{"compound": "tetragonal As2BaMg2(1 0 0) slab", "space_group": "I4/mmm", "system": "4.3 Å thick", "method": "HISS+SOC", "ionization energy [eV]": 4.23}
{"compound": "tetragonal Ir5Ru(1 1 0) slab", "space_group": "P4/mmm", "system": "5.7 Å thick", "method": "DFT (LDA)", "remark": "doubtful: it includes the strain energy of another functional's geometry", "surface formation energy [J/m2]": 3.87}
{"compound": "monoclinic In2O7Si2", "space_group": "C2/m", "system": "Ge on the In site (Ge(In)), 1/6 substitution", "method": "DFT-PBEsol", "substitution energy E_sub [eV]": 2.00}
{"compound": "monoclinic Pt3Se7TeTi", "space_group": "Cm", "system": "sheet, 1L", "method": "HSE06+D3(BJ)", "remark": "doubtful: it includes the strain energy of another functional's geometry", "formation enthalpy [eV per atom]": -0.42}
{"compound": "trigonal Pt2Se6Sn", "space_group": "P-31m", "system": "sheet, 1L", "method": "HSEsol", "theoretical energy band gap [eV]": 2.23}
{"compound": "LaYRhCu", "space_group": "F-43m", "method": "DFT-PBEsol", "density of states N(E) averaged over approximately EF ± 0.2 eV [states/eV per atom]": 0.671, "average vF [10⁵ m/s]": 5.269, "isotropic shear modulus μ (Hill approximation) [GPa]": 23.48, "VRH Young's modulus [GPa]": 64.61, "elastic constant C11 [GPa]": 128.0, "elastic constant C12 [GPa]": 66.06}
{"compound": "ScBi3Se6", "space_group": "P21/m", "method": "DFT-HSE06", "theoretical energy band gap [eV]": 1.16}
{"compound": "tetragonal Co4Ni4Pt(1 1 0) slab", "space_group": "I4/mmm", "system": "21.2 Å thick", "method": "EAM (force field)", "surface formation energy [J/m2]": 2.05}
{"compound": "tetragonal B2NiRu2", "space_group": "P4/mbm", "system": "neutral H in an interstitial position (H(i)), 40-site supercell, all Δμ = 0 relative to the elemental phases", "method": "DFT (LDA)", "remark": "doubtful: it includes the strain energy of another functional's geometry", "ΔEf [eV]": 0.10}
{"compound": "monoclinic NiO6PoSr2", "space_group": "C2/m", "system": "Se on the O site (Se(O)) (5-fold site), 1/18 substitution", "method": "mBEEF", "remark": "doubtful: it includes the strain energy of another functional's geometry", "substitution energy E_sub [eV]": 3.78}
{"compound": "tetragonal CGe3Si2", "space_group": "I-4m2", "system": "neutral vacancy on the Ge sublattice (V(Ge)) (next to 4 Si), periodic cell with 54 atoms", "method": "DFT (LDA)", "density of states N(E) averaged over approximately EF ± 0.4 eV [states/eV per atom]": 0.115}
{"compound": "V2Mo", "system": "(110) film, about 11 Å thick, with Nb for the outermost V", "method": "rev-vdW-DF2", "density of states N(E) averaged over approximately EF ± 0.2 eV [states/eV per atom]": 0.842}
{"compound": "trigonal Au2Cu3InSn6(10-10) slab", "space_group": "P-3m1", "system": "7.4 Å thick", "method": "DFT-r2SCAN", "surface formation energy [J/m2]": 0.60}
{"compound": "orthorhombic CoGa2(0 1 0) slab", "space_group": "Cmcm", "system": "12.6 Å thick", "method": "vdW-DF", "E_vac − EF [eV]": 3.92}
{"compound": "rhombohedral Al5As6In2Sb", "space_group": "R3m", "method": "HISS", "theoretical ε(lowest unoccupied) − ε(highest occupied) [eV]": 0.697}
{"compound": "trigonal Co2Mo2Ru3", "space_group": "P3m1", "system": "W on the Mo site (W(Mo)) (site 2 of 4), 25% W doping", "method": "DFT-r2SCAN", "density of states N(E) averaged over approximately EF ± 0.4 eV [states/eV per atom]": 0.943, "electron spin polarization in an energy window around EF [%]": -21.46, "total magnetization of the cell [Bohr magnetons]": 6.811, "max. atomic spin moment ms [Bohr magnetons]": 2.024}
{"compound": "orthorhombic HfPt2Si2Ta", "space_group": "Pmn21", "method": "vdW-DF3-opt1", "density of states N(E) averaged over approximately EF ± 0.4 eV [states/eV per atom]": 0.454, "HfPtSi–TaPtSi mixing energy (Pnma endmembers as reference) [meV/atom]": 5.932}
{"compound": "orthorhombic TaTi(0 1 0) slab", "space_group": "Cmmm", "system": "8.0 Å thick", "method": "HISS", "density of states N(E) averaged over approximately EF ± 0.2 eV [states/eV per atom]": 0.945}
{"compound": "CaCu2O3", "space_group": "Pmmn", "system": "Ag substituting for Cu, 1 in 16", "method": "DFT-r2SCAN", "substitution energy E_sub [eV]": 0.99}
{"compound": "hexagonal CoNi2Pd(11-20) slab", "space_group": "P-6m2", "system": "7.7 Å thick", "method": "vdW-DF-C09", "density of states N(E) averaged over approximately EF ± 0.2 eV [states/eV per atom]": 1.382, "electron spin polarization in an energy window around EF [%]": -73.70, "max. atomic spin moment ms [Bohr magnetons]": 1.937}
{"compound": "monoclinic Ba2Cr2Cu2STe5", "space_group": "Pm", "method": "DFT-r2SCAN", "average bond length from Te to its 3 closest atoms [angstrom]": 2.717, "average bond length from S to its 3 closest atoms [angstrom]": 2.501}
{"compound": "orthorhombic Cu6GaMn", "space_group": "Amm2", "system": "Cd on the Ga site (Cd(Ga)), 1/4 substitution", "method": "DFT-r2SCAN", "density of states N(E) averaged over approximately EF ± 0.4 eV [states/eV per atom]": 0.329, "total magnetization of the cell [Bohr magnetons]": 0.099, "max. atomic spin moment ms [Bohr magnetons]": 4.085}
{"compound": "orthorhombic Cl3CrF3La", "space_group": "Fmm2", "method": "optPBE-vdW", "max. atomic spin moment ms [Bohr magnetons]": 2.801}
{"compound": "RhPoAt", "space_group": "C2/m", "system": "sheet, 1 layer", "method": "TASK", "EA [eV]": 3.47}